When AlGaIn2O6 (P-6m2, #187) ((11-20) plane strained biaxially by -2%) is calculated with PBEsol, the E_strain is 8.246 meV per atom and the half-trace of the in-plane stress tensor (compression negative) is -5.561 GPa.
When Sr2BiTaO6 (R-3) (+3% biaxial strain in the (0001) plane, other dimensions held) is calculated with PET-OMAD-S+D3(BJ) (machine-learned potential), the E_strain is 27.01 meV per atom and the half-trace of the in-plane stress tensor (compression negative) is 9.283 GPa.
When AlGa6InN8 (P-42m, #111) ((001) biaxial strain, ε_∥ = +2.4%, ε_⊥ = 0) is calculated with PBE, the E_strain is 13.99 meV per atom and the half-trace of the in-plane stress tensor (compression negative) is 8.026 GPa.
When AsGa3NP (Cm, #8) ((001) plane strained biaxially by +1%) is calculated with PET-MAD-S 1.6 (machine-learned potential), the E_strain is 1.909 meV per atom and the half-trace of the in-plane stress tensor (compression negative) is 1.721 GPa.
When tetragonal hafnia (uniaxially strained by -1% along [001]) is calculated with PBE, the E_strain is 1.031 meV per atom and the σ_uniaxial (tensile > 0) is -2.912 GPa.
We ran PET-MAD-S 1.6 (machine-learned potential) on PbTe3Tl4 (I4/mcm, #140) ((001) biaxial strain, ε_∥ = +2.25%, ε_⊥ = 0) and found that its E_strain is 6.735 meV per atom and its half-trace of the in-plane stress tensor (compression negative) is 1.355 GPa.
We ran r²SCAN+D3(BJ)-ATM on AlC4SiTi6 (P-6m2, #187) ((0001) plane strained biaxially by +3%) and found that its E_strain is 27.38 meV per atom and its half-trace of the in-plane stress tensor (compression negative) is 11.55 GPa.
When CoMnNiPd (Pmm2, #25) ((001) plane strained biaxially by +4.5%) is calculated with MACE-MPA-0 (machine-learned potential), the E_strain is 49.32 meV per atom and the half-trace of the in-plane stress tensor (compression negative) is 12.52 GPa.
When WS2 (P63/mmc) (+1.2% biaxial strain in the (0001) plane) is calculated with PBE+D3(BJ), the E_strain is 4.358 meV per atom and the half-trace of the in-plane stress tensor (compression negative) is 3.486 GPa.
We ran PET-OMat-S (machine-learned potential) on Fe5Ni (Cmmm, #65) ((001) plane strained biaxially by -0.75%) and found that its E_strain is 1.224 meV per atom and its half-trace of the in-plane stress tensor (compression negative) is -2.292 GPa.
We ran PET-OMat-S (machine-learned potential) on a nanosheet of molybdenum ditelluride (MoTe2) (biaxially strained in plane by -2.4%) and found that its E_strain is 14.11 meV per atom and its avg. in-plane σ_2D (tension > 0) is -2.744 N/m.
When Pb4SSe2Te (Cm) (-1.5% biaxial strain in the (100) plane) is calculated with PBEsol, the E_strain is 2.927 meV per atom and the half-trace of the in-plane stress tensor (compression negative) is -1.071 GPa.
When Fe2Co4InAl (R-3m) (+1.2% biaxial strain in the (0001) plane) is calculated with SevenNet-l3i5 (machine-learned potential), the E_strain is 3.865 meV per atom and the half-trace of the in-plane stress tensor (compression negative) is 4.090 GPa.
We ran CHGNet 0.3.0+D3(BJ) (machine-learned potential) on ordered W0.75Mo0.25Se2 (Pmm2, #25) ((010) plane strained biaxially by +1.5%) and found that its E_strain is 5.104 meV per atom and its half-trace of the in-plane stress tensor (compression negative) is 2.752 GPa.
When CoIr (Pm, #6) ((010) plane strained biaxially by -3%) is calculated with PET-OMat-S (machine-learned potential), the E_strain is 36.43 meV per atom and the half-trace of the in-plane stress tensor (compression negative) is -16.11 GPa.
We ran PBEsol on GeLi8O8Si (Amm2, #38) (uniaxially strained by -1.6% along [010]) and found that its E_strain is 1.231 meV per atom and its σ_uniaxial (tensile > 0) is -2.330 GPa.
When tiemannite (mercury selenide) ((001) plane strained biaxially by +3%) is calculated with r2SCAN, the E_strain is 5.359 meV per atom and the half-trace of the in-plane stress tensor (compression negative) is 0.981 GPa.
We ran LDA on MoWO6 (P4/mmm) (+1.5% biaxial strain in the (001) plane, other dimensions held) and found that its E_strain is 12.92 meV per atom and its half-trace of the in-plane stress tensor (compression negative) is 9.822 GPa.
When SnSi2O6 (C222) (+1.2% uniaxial strain along [010]) is calculated with rigid-ion Morse (force field), the E_strain is 0.519 meV per atom and the σ_uniaxial (tensile > 0) is 0.848 GPa.
We ran PET-MAD-S 1.6 (machine-learned potential) on La3Ir8Ag (R3m) (-0.75% biaxial strain in the (0001) plane) and found that its E_strain is 1.809 meV per atom and its half-trace of the in-plane stress tensor (compression negative) is -2.098 GPa.
When awaruite (FeNi3) (uniaxially strained by +0.5% along [001]) is calculated with SevenNet-0 (machine-learned potential), the E_strain is 0.077 meV per atom and the σ_uniaxial (tensile > 0) is 0.459 GPa.
When S2Se2SnTa (P3m1, #156) ((0001) plane strained biaxially by -0.8%) is calculated with PBE+D3(BJ) (remark: doubtful), the E_strain is 1.430 meV per atom.
When Mo3S7TeW (P3m1, #156) ((0001) plane strained biaxially by -2%) is calculated with GFN1-xTB (tight binding), the E_strain is 9.103 meV per atom and the half-trace of the in-plane stress tensor (compression negative) is -4.321 GPa.
When Zn8S5Se3 (P3m1) (+2% uniaxial strain along [1-100], other dimensions held) is calculated with Stillinger-Weber (force field), the E_strain is 3.212 meV per atom and the σ_uniaxial (tensile > 0) is 2.442 GPa.